Computed values

α-cristobalite SiO2(101) slab terminated by 2.4 Me3SiO and 2.4 OH groups per nm² of surface, O atom (in O2S; bonded to S) of reacted SO2 (turned into CH3O2S (with CH3 from the slab, on Si)), at a coverage of 0.61/nm² by PBEsol ΔSCF on r2SCAN+rVV10 geometries (remark: its lab check passed, but had no case like this; one of several forms of this termination; other products may be lower) -> binding energy E_b of the oxygen 1s level with respect to the vacuum level of the surface without adsorbates (calibrated to one measured line) 536.11 eV, E_B(O 1s) − E_B(substrate O 1s) -1.11 eV
α-Al2O3(0001) after hydroxylation, with 5.1 OH/nm² in terminal and 5.1 OH/nm² in bridging positions, surface O atom (bonded to 3 Al; accepting an H bond from O; 2.3 Å below the adsorbate-free surface's top heavy atom) beside intact adsorbed EtOH, at a coverage of 0.73/nm² by r2SCAN ΔSCF on r2SCAN+rVV10 geometries (remark: a bond of the surface opens) -> binding energy E_b of the oxygen 1s level with respect to the vacuum level of the surface without adsorbates (calibrated to one measured line) 536.42 eV, E_B(O 1s) − E_B(substrate O 1s) -0.11 eV, O 1s initial-state shift vs. the substrate line -0.27 eV, final-state component of the O 1s CLS (referenced to the substrate line) 0.16 eV
clean monoclinic HfO2(-111) surface, surface O atom (bonded to 3 Hf, and to Ta of the adsorbate; 0.3 Å below the adsorbate-free surface's top heavy atom) beside the adsorbed product of the step Ta(NMe2)5 → Ta(NMe2)4* + NMe2*, at a coverage of 0.76/nm² by r2SCAN ΔSCF on r2SCAN+rVV10 geometries (remark: its lab check passed, but had no case like this; the product may have lower forms) -> binding energy E_b of the oxygen 1s level with respect to the vacuum level of the surface without adsorbates (calibrated to one measured line) 535.68 eV, E_B(O 1s) − E_B(substrate O 1s) 0.20 eV, O 1s initial-state shift vs. the substrate line 0.36 eV, final-state component of the O 1s CLS (referenced to the substrate line) -0.16 eV
bare monoclinic ZrO2(001), surface O atom (bonded to 2 Zr, and to Mo of the adsorbate; 0.4 Å above the adsorbate-free surface's top heavy atom; one of 2 alike) beside reacted MoO2Cl2 (split into ClMoO2 (on O and Zr) and Cl (on Zr)), coverage 0.93 per nm² by HSE06 ΔSCF on r2SCAN+rVV10 geometries (remark: its lab check passed, but had no case like this; the surface is metastable, as it has a lower form; other products may be lower) -> binding energy E_b of the oxygen 1s level with respect to the vacuum level of the surface without adsorbates (calibrated to one measured line) 536.00 eV, E_B(O 1s) − E_B(substrate O 1s) 0.32 eV